| Crystal | Space group | Theory | Remark | Result |
|---|---|---|---|---|
| C28H22Cd3O20P4 | #2 | r2SCAN+rVV10 | - | mean Bader basin volume (Cd) 14.3 Å³; mean Bader basin volume (H) 4.7 Å³; mean Bader basin volume (C) 10.4 Å³; mean Bader basin volume (P) 3.4 Å³; mean Bader basin volume (O) 16.6 Å³ |
| BaMg2Ga6 | #71 | r²SCAN | - | electrons per atom (filled shells, Ba 5p) 5.9; band centre from the Fermi level (filled shells, Ba 5p) -13.82 eV; electrons per atom (filled shells, Ga 4s) 1.2; band centre from the Fermi level (filled shells, Ga 4s) -6.59 eV; electrons per atom (filled shells, Ga 4p) 2.6; band centre from the Fermi level (filled shells, Ga 4p) -2.93 eV |
| Co2AsTe2 | #194 | r2SCAN+rVV10 | - | plasma frequency 3.66 eV; rms Fermi velocity 4.54 ×10⁵ m/s; resistivity times mean free path 17.1 ×10⁻¹⁶ Ω m²; lowest plasma frequency 2.35 eV; highest plasma frequency 4.16 eV; resistivity times mean free path along best axis 13.4 ×10⁻¹⁶ Ω m² |
| NbFe2Ni9 | #123 | r²SCAN | - | nearest neighbours (Fe–Ni) 2.47 Å; nearest neighbours (Ni–Ni) 2.49 Å; nearest neighbours (Nb–Ni) 2.52 Å |
| Ca4PdAu3 | #139 | r²SCAN | - | interband ε2 (0.5 eV) 16; interband ε2 (0.75 eV) 4.7; interband ε2 (1 eV) 5.5; interband ε2 (1.25 eV) 10; interband ε2 (1.5 eV) 13; interband ε2 (2 eV) 7.6 |
| Ca2Pd4AgGa3 | #115 | r²SCAN | - | interband ε2 (3 eV) 6.9; interband ε2 (5 eV) 5.0 |
| Ag7NbS6 | P1 | r2SCAN shifted to the HSE06 gap | - | refractive index at long wavelengths 2.79; electronic permittivity 7.79; refractive index at 589 nm 3.30; birefringence at long wavelengths 0.086; birefringence at 589 nm 0.172; onset of direct absorption at 1 per μm 2.00 eV |
| La2Mo2Si2C | #12 | r²SCAN | - | mean Bader basin volume (La) 21.5 Å³; mean Bader basin volume (Mo) 17.9 Å³; mean Bader basin volume (Si) 21.8 Å³; mean Bader basin volume (C) 14.3 Å³ |
| Y3Ni7Rh2 | R-3m | r²SCAN | - | energy of formation -0.39 eV per atom |
| ZnGa2Al4 | #166 | r²SCAN | - | states at the Fermi level per eV per atom of its element (Zn 3d) 0.013; states at the Fermi level per eV per atom of its element (Ga 4s) 0.12; states at the Fermi level per eV per atom of its element (Ga 4p) 0.24; states at the Fermi level per eV per atom of its element (Al 3p) 0.23 |
| AgMg3(CO3)4 | #5 | r²SCAN | - | mean electron mass 8.20 electron masses |
| Ba3BiSc2O9 | #164 | r²SCAN | - | resistivity times mean free path along worst axis 96.3 ×10⁻¹⁶ Ω m²; spin polarisation of current -100 % |
| C2H4F2O6Pb2S2 | #15 | r2SCAN+rVV10 | - | electrons per atom (filled shells, Pb 6s) 1.9; band centre from the valence band top (filled shells, Pb 6s) -4.59 eV; electrons per atom (filled shells, Pb 6p) 0.7; band centre from the valence band top (filled shells, Pb 6p) -3.91 eV; electrons per atom (filled shells, H 1s) 0.6; band centre from the valence band top (filled shells, H 1s) -4.87 eV |
| K2ReF6 | P42/mnm | r²SCAN | - | electron density of states mass 30 m_e; effective density of conduction states at 300 K 4e+21 per cm³; distance to the next conduction band of its spin 0.00 eV; distance to the conduction bottom of the other spin 1.04 eV; hole density of states mass 17 m_e; effective density of valence states at 300 K 1.8e+21 per cm³ |
| TlMo(AsO4)2 | #2 | r2SCAN+U | - | nearest neighbours (As–O) 1.63 Å; nearest neighbours (Mo–O) 1.92 Å; nearest neighbours (Tl–O) 3.01 Å |
| Lu3C2H | #71 | r²SCAN | - | colour CIELAB (L*) 65; colour CIELAB (a*) 1; colour CIELAB (b*) 1; colour CIELAB (C*) 1 |
| PbAl2O4 | #40 | r²SCAN | - | electrons per atom (filled shells, Pb 6s) 1.8; band centre from the valence band top (filled shells, Pb 6s) -4.90 eV; electrons per atom (filled shells, Pb 6p) 0.9; band centre from the valence band top (filled shells, Pb 6p) -2.25 eV; electrons per atom (filled shells, Al 3p) 0.7; band centre from the valence band top (filled shells, Al 3p) -3.31 eV |
| NiCuAs | #129 | r²SCAN | - | reflectance (450 nm) 43 %; reflectance (550 nm) 48 %; reflectance (633 nm) 54 %; reflectance (650 nm) 54 % |
| TiV7 | #166 | r²SCAN | metallic, and in good metals electrons carry most of the heat | bulk over shear modulus 3.27; longitudinal sound speed 5.40 km/s; transverse sound speed 2.52 km/s; mean sound speed 2.84 km/s; Debye temperature 350 K; minimum lattice thermal conductivity 1.0 W/(m K) |
| CoGa3 | #63 | r²SCAN | - | reflectance (450 nm) 58 %; reflectance (550 nm) 57 %; reflectance (633 nm) 60 %; reflectance (650 nm) 60 % |
| Ba4SrGa5Sn | #187 | r²SCAN | - | reflectance (450 nm) 49 %; reflectance (550 nm) 51 %; reflectance (633 nm) 52 %; reflectance (650 nm) 51 % |
| CoSiF6·6H2O | P-1 | r2SCAN+U+rVV10 | - | hole mass (along c) 37 m_e |
| C32H30CoN2O10 | #2 | r2SCAN+rVV10 | - | elastic constant (C24) -3.9 GPa; elastic constant (C25) -0.7 GPa; elastic constant (C26) -2.5 GPa; elastic constant (C34) -8.2 GPa; elastic constant (C35) -0.8 GPa; elastic constant (C36) -4.1 GPa |
| RaSrYNbO6 | #15 | r²SCAN | - | volume 14.9 Å³ per atom |
| Ba2GaSn | #11 | r²SCAN | - | field gradient Vzz (Ga) -2.91 ×10²¹ V/m²; field gradient's asymmetry (Ga) 0.50; quadrupole coupling size (Ga) 12.0 MHz; highest NQR line (Ga) 6.26 MHz; field gradient Vzz (Sn) -10.4 ×10²¹ V/m²; field gradient's asymmetry (Sn) 0.91 |
| RuBe2 | #194 | r²SCAN | - | mean Bader charge (Ru) -1.57 e; mean Bader charge (Be) 1.46 e |
| alpha-Zn3(BO3)(PO4) | - | r²SCAN | - | electron mass (at 22° from a) 0.44 m_e; electron mass (at 22° from the normal to the ab plane) 0.44 m_e; electron mass (along b) 0.47 m_e |
| Sn3O4 | #135 | r²SCAN | - | volume 16.7 Å³ per atom |
| BaRhCuZn | R3m | r²SCAN | - | colour CIELAB (L*) 79; colour CIELAB (a*) -4; colour CIELAB (b*) 3; colour CIELAB (C*) 5 |
| Hf4Ru7Si6 | #229 | r²SCAN | - | colour CIELAB (L*) 80; colour CIELAB (a*) -6; colour CIELAB (b*) 1; colour CIELAB (C*) 6 |
| KNaPaCl6 | #163 | r2SCAN+rVV10 | - | band centre from the valence band top (filled shells, Cl 3p) -4.02 eV |
| Tl3OsBr7 | #1 | r2SCAN+rVV10 | - | energy above hull 53 meV/atom; cohesive energy 2.98 eV/atom; density 6.80 g/cm³; formation energy with spin-orbit coupling -0.571 eV/atom |